Crystal, Space group, System, Functional, Remark, Result
Ruddlesden–Popper La3Co2O7, -, -, PBEsol, -, ΔE_f -2.5 eV atom⁻¹
KBaP, "F-43m, cubic", -, r2SCAN, -, calculated smallest valence-to-conduction band gap at the same k-point 1.573 eV
Zr3PbC, "Cmcm, orthorhombic", -, LDA, doubtful: it includes the strain energy of another functional's geometry, ΔE_f -0.6 eV atom⁻¹
RhCo7, "P-6m2, hexagonal", -, PET-OMat-S (machine-learned potential), -, "c44 79.26 GPa; ν (Hill average) 0.253; speed of sound (longitudinal, polycrystalline) 5.354 km s⁻¹; transverse acoustic velocity v_T in polycrystalline form 3.080 km s⁻¹; elastic Debye temperature θ_D 453.3 K"
LiYTi2O6, "R3, rhombohedral", uniaxial strain ε = +1% along [11-20], PBEsol0, -, calculated smallest valence-to-conduction band gap at the same k-point 5.535 eV
BaSrScSbO6, R3, -, LAK, -, calculated smallest valence-to-conduction band gap at the same k-point 4.545 eV
Ga2SSeTe, "Cm, monoclinic", -, SevenNet-l3i5 (machine-learned potential), -, bulk modulus B_0 24 GPa
ordered In0.8Al0.2P0.8Sb0.2, "R3m, rhombohedral", uniaxial strain ε = +0.5% along [0001], vdW-DF2, -, calculated E_gap 0.0 eV
Y4SnBiS2, P2/m, -, vdW-DF3-opt2, -, ΔE_f -1.5 eV atom⁻¹
ordered Ga0.875Al0.125Te0.375Se0.625, "P3m1, trigonal", pressurized to 8 GPa, PBEsol+D3(BJ), doubtful: the gap is so narrow that the bands may be crossed or inverted, calculated smallest valence-to-conduction band gap at the same k-point 0.836 eV
Ga6Te2Se3S, "P3m1, trigonal", -, PBEsol+D3(BJ), doubtful: it includes the strain energy of another functional's geometry, ΔE_f -0.4 eV atom⁻¹
Cr2Mn, "C2/m, monoclinic", "(010) biaxial strain, ε = -3%", r2SCAN, -, DOS near E_F (about ±0.2 eV) 1.087 states/eV per atom; ΔE vs. the undeformed cell 37.04 meV per atom; direction-averaged in-plane stress σ_ip (positive for tension) -18.43 GPa
Pb3CdSe4, "I4/mmm, tetragonal", I4mm-type ordering, PBEsol, -, ΔE_f -0.5 eV atom⁻¹
hexagonal La2O2S, P-3m1, -3% uniaxial strain along [1-100], r2SCAN, -, "ΔE vs. the undeformed cell 7.115 meV per atom; σ (uniaxial, tension positive) -3.654 GPa"
Ca3SeTe2, P-3m1, -, MVS, -, electron band mass 0.37 m_e
C2H12F6N2Si, C2/c, -, PET-OMat-S+D3(BJ) (machine-learned potential), -, wavenumber of the lowest-lying optical phonon at the Brillouin zone centre (negative if imaginary) 39.81 1/cm
Hf2TiSi2, "C2/m, monoclinic", -, PBEsol, -, "DOS near E_F (about ±0.2 eV) 0.615 states/eV per atom; Voigt–Reuss–Hill shear modulus 80.10 GPa; modulus of elasticity (Hill average) 203.6 GPa; ν (Hill average) 0.271; speed of sound (longitudinal, polycrystalline) 5.326 km s⁻¹; transverse acoustic velocity v_T in polycrystalline form 2.985 km s⁻¹"
Ni2Pd2Au3In2, "P1, triclinic", P1-type ordering, HSE06, -, DOS near E_F (about ±0.4 eV) 0.301 states/eV per atom
2H-YCuO2, -, "(10-10) biaxial strain, ε = -2.4%", r2SCAN, -, electron band mass 0.72 m_e
Bi2WO6, "C2/m, monoclinic", "uniaxially strained by -4.5% along [010], zero transverse strain", r2SCAN, -, electron band mass 1.46 m_e
Ag3TlGa2S6, "I-4, tetragonal", -, PET-OMAD-S (machine-learned potential), -, ΔE_f -0.4 eV atom⁻¹
ordered Mg0.75Cd0.25F2, "Cmmm, orthorhombic", "(100) biaxial strain, ε = +1.5%", PET-OMat-S (machine-learned potential), -, ΔE vs. the undeformed cell 3.410 meV per atom; direction-averaged in-plane stress σ_ip (positive for tension) 2.797 GPa
Ag4In3Sn2Sb, "P3m1, trigonal", -, MS0, doubtful: it includes the strain energy of another functional's geometry, ΔE_f 0.0 eV atom⁻¹
Zr3NbAl2C2, P3m1, on the lattice of Zr3NbIn2C2, r2SCAN, -, bulk modulus B_0 104 GPa